Computed values

When AlGa$_2$ZnAs$_4$ in #121 is calculated with r2SCAN, the As-site V$_{zz}$ is 5.28 ×10²¹ V/m², the asymmetry parameter of the electric field gradient at As is 0.96, the magnitude of the As quadrupole coupling constant is 39.7 MHz and the highest zero-field quadrupole resonance frequency of the As nuclei is 22.7 MHz.
We ran r2SCAN on Ra(IO3)2 in C2/c and found that its VB1–VB2 splitting is 0.02 eV.